Simulation summary

A Co atom (bonded to 7 C, and to Si of the surface) of intact adsorbed CoCp(CO)2 on bare CoSi2(111), ending in a Si-Co-Si trilayer (coverage 0.91 per nm²) was studied in r²SCAN on r²SCAN+rVV10 geometries (remark: partly dissociated, with a bond stretched by over 18%), where its Bader charge of Co (ground state) equals 0.46 e, its Bader charge of Co (with the core hole, counting its charge) equals 0.35 e and its adsorbate's gain of Bader electrons with the core hole (which overstates the charge transfer) equals 0.98. an excess Co atom dissolved in methylated organosilicate (SiCOH), one –CH3 per Si (charge state +1, averaged over cells) was studied in DFT-r2SCAN (remark: the glass is a bond-switching model), where its Bader charge of Co (at the start of migration) equals 0.81 e, its net spin moment (at the start of migration) equals 2 μB, its distance from Co to its nearest atom (at the start of migration) equals 1.94 Å and its strain energy of the glass (at the start of migration) equals 0.65 eV. Within DFT-r2SCAN, Co migration by the interstitial mechanism in Mo2N (space group I41/amd) is found to have a Bader charge of Co (in the lowest state) of -0.69 e, a magnetic moment of Co (in the lowest state) of 0.0 μB, a relaxation volume (in the lowest state) of 12.2 Å³ and a shortest Co-Mo distance (in the lowest state) of 2.20 Å. Cobalt on a lattice site (Co<sub>Cu</sub>) in Cu (space group Fm-3m) was studied in DFT-r2SCAN, where its Bader charge of Co equals 0.20 e, its magnetic moment of Co equals 1.83 μB, its relaxation volume equals 0.5 Å³ and its shortest Co-Cu distance equals 2.53 Å. interstitial Co in amorphous CaMgSi<sub>2</sub>O<sub>6</sub> (charge state +2, averaged over cells) was studied in DFT-r2SCAN (remark: a learned potential made the glass), where its Bader charge of Co (at the transition state of migration) equals 1.29 e, its net spin moment (at the transition state of migration) equals 3 μB, its distance from Co to its nearest atom (at the transition state of migration) equals 1.81 Å and its strain energy of the glass (at the transition state of migration) equals 3.42 eV. A surface Co atom (bonded to 9 Co, and to S of the adsorbate; 0.1 Å above the adsorbate-free surface's top heavy atom) beside reacted H2S (split into S (on Co) and 2 × H (on Co)) on clean Co(0001) surface (coverage 1.19 × 10¹⁴ cm⁻²) was studied in r²SCAN on r²SCAN+rVV10 geometries (remark: other products may be lower), where its Bader charge of Co (ground state) equals 0.09 e, its Bader charge of Co (with the core hole, counting its charge) equals -0.04 e, its local spin moment of Co (ground state) equals 1.71 μB and its local spin moment of Co (with the core hole) equals 0.40 μB. interstitial Co in amorphous TiO<sub>2</sub> (charge state +3, averaged over cells) was studied in DFT-r2SCAN (remark: a learned potential made the glass), where its Bader charge of Co (at the start of migration) equals 1.65 e, its net spin moment (at the start of migration) equals 3.3 μB, its distance from Co to its nearest atom (at the start of migration) equals 1.86 Å and its strain energy of the glass (at the start of migration) equals 3.50 eV. one Co atom on free-standing graphene with a six-atom hole (one ring) (where it lands) was studied in r²SCAN+rVV10, where its Bader charge of Co equals 0.84 e, its Hirshfeld moment of Co equals 1.86 μB, its net spin moment equals 3 μB and its shortest Co-C distance equals 1.81 Å. Within r²SCAN on r²SCAN+rVV10 geometries, a Co atom (bonded to 5 C and Co; one of 2 alike) of gaseous dicobalt octacarbonyl (Co2(CO)8) (isolated molecule) is found to have a Bader charge of Co (ground state) of 0.57 e and a Bader charge of Co (with the core hole, counting its charge) of 0.44 e. interstitial Co in amorphous Al<sub>2</sub>O<sub>3</sub> (for q = +1, averaged over cells with only the lowest-energy site of each counted) was studied in DFT-r2SCAN (remark: a learned potential made the glass), where its Bader charge of Co equals 0.71 e and its net spin moment equals 2 μB. an extra Co atom in amorphous Si2N2O (charge 0, mean over cells) was studied in DFT-r2SCAN (remark: a learned potential made the glass; the guest binds to a flaw of the glass in some cells), where its Bader charge of Co (at the start of migration) equals 0.17 e, its net spin moment (at the start of migration) equals 1.7 μB, its distance from Co to its nearest atom (at the start of migration) equals 1.93 Å and its strain energy of the glass (at the start of migration) equals 2.79 eV. Within DFT-r2SCAN, diffusion of interstitial cobalt in MoC (space group P-6m2) is found to have a Bader charge of Co (at the transition state) of -0.08 e, a magnetic moment of Co (at the transition state) of 1.16 μB, a relaxation volume (at the transition state) of 13.2 Å³, a shortest Co-C distance (at the transition state) of 2.06 Å and a shortest Co-Mo distance (at the transition state) of 2.26 Å. A substitutional cobalt impurity at the silicon site (Co<sub>Si</sub>) in WSi<sub>2</sub> (space group I4/mmm) was studied in DFT-r2SCAN, where its Bader charge of Co equals 0.02 e, its magnetic moment of Co equals 1.63 μB, its relaxation volume equals 0.8 Å³, its shortest Co-Si distance equals 2.48 Å and its shortest Co-W distance equals 2.65 Å. an extra Co atom in amorphous InGaZnO4 (charge +3, mean over cells' lowest sites) was studied in DFT-r2SCAN (remark: a learned potential made the glass), where its Bader charge of Co equals 1.56 e and its net spin moment equals 2.7 μB. Within DFT-r2SCAN, a substitutional cobalt impurity at the carbon site (Co<sub>C</sub>) in Ti<sub>2</sub>CN (space group I4<sub>1</sub>/amd) (chemically ordered alloy) is found to have a Bader charge of Co of -1.23 e, a magnetic moment of Co of 0.0 μB, a relaxation volume of 7.0 Å³ and a shortest Co-Ti distance of 2.23 Å. Within DFT-r2SCAN, cobalt diffusion by exchange with a vacancy in ScAl<sub>3</sub> (space group Pm-3m) (substituting for Al, as a complex with a vacant Al site) is found to have a Bader charge of Co (at the transition state) of -1.94 e, a magnetic moment of Co (at the transition state) of 1.39 μB, a relaxation volume (at the transition state) of -0.6 Å³, a shortest Co-Al distance (at the transition state) of 2.33 Å and a shortest Co-Sc distance (at the transition state) of 2.97 Å.